Calculated properties

[r2SCAN+rVV10] Rb2Mg17Te18 in No. 115: average volume per atom = 33.9 A^3/atom
[a fit to the RPA's screening (on r2SCAN's bands)] ordered Ge0.5Si0.5B3 in No. 74: screening parameter μ = 1.37 Å⁻¹
[r2SCAN meta-GGA] RbBa7Sc4Nb4O24 in No. 115, neutral O vacancy defect (Vac_O): change in net spin moment caused by a single vacancy = 0.00 μB
[r2SCAN meta-GGA] Co8Ir in I4/mmm, dilute Cu solute: ΔH_sol(Cu) = 0.26 eV, solution energy of Cu at the solubility limit = 0.26 eV, lattice volume change per dissolved copper atom = -4.1 Å³, enthalpy of solution at saturation relative to that from the pure element = 0.00 eV
[r2SCAN meta-GGA] CdZn2Be2S5 in No. 5: magnetization M = 0.00 μB/atom
[HSE06 hybrid DFT] Pb5O8 in No. 12: formation enthalpy = -0.85 eV/atom
[r2SCAN+rVV10] VSb3O6(SO4)4 in P1: average volume per atom = 12.0 A^3/atom
[r2SCAN meta-GGA] CaRh in No. 221: theoretical density = 6.10 g/cm^3, E_hull (compound itself excluded from the hull) = 130 meV per atom, energy of cohesion = 4.02 eV/atom, N(EF) = 0.53 per eV per atom